First-principles data

bixbyite In<sub>2</sub>O<sub>3</sub>, substitutional Cr impurity at the In site, charge +1, spin 1, on the In site with 6 O at a mean 2.19 Å, about C2 symmetry, nucleus: In with 6 O at 2.16 to 2.30 Å, 3.79 Å from the atom with the most spin, mean of 2 alike by DD-PBE0 on HSE06 geometries → quadrupolar coupling constant C<sub>Q</sub> of ¹¹⁵In 170 MHz, net spin within the atom's Voronoi cell 0.001 electrons